Cu2 La1 Na1 P2 (space group P-3m1, #164) was studied in r²SCAN, where its electronic density of states near the Fermi level (within about 0.2 eV) equals 0.108 states/eV per atom.